Simulation summary

Zr5C2N3 (R-3m), Cl substituting for C, 1 in 8 / PET-OMAD-S (machine-learned potential) / ΔE_sub 1.44 eV
BaSrTi2O6 (P4mm), phosphorus-for-oxygen substitution (PO) (site 2 of 4), substitution level 1/24 / PBE / ΔE_sub 7.45 eV
Li7Sn2 (Cmmm), cadmium-for-tin substitution (CdSn) (next to 14 Li), substitution level 1/8 / MACE-MPA-0 (machine-learned potential) / ΔE_sub 1.19 eV
1T-TiS2, bismuth-for-titanium substitution (BiTi), (0001)-oriented, in-plane biaxial strain of +1%, 1 of 9 sites doped / MACE-MPA-0 (machine-learned potential) (remark: doubtful: it includes the strain energy of another functional's geometry) / ΔE_sub 4.56 eV
HfZr2CN2 (P-3m1), phosphorus-for-carbon substitution (PC), substitution level 1/4 / PBEsol / ΔE_sub 1.18 eV
Ta6SnGe (Pm-3), arsenic-for-germanium substitution (AsGe), substitution level 1/4 / PET-OMAD-S (machine-learned potential) / ΔE_sub 0.03 eV
YSeH (P-6m2), calcium-for-yttrium substitution (CaY), at a (0001) biaxial strain of +0.5% (ordered structure's axes), site fraction 1/8 / PET-OMat-S (machine-learned potential) / ΔE_sub 1.10 eV
CuAu-I-type Ga2SbAs, indium-for-gallium substitution (InGa), substitution level 1/16 / MACE-MPA-0 (machine-learned potential) / ΔE_sub 0.23 eV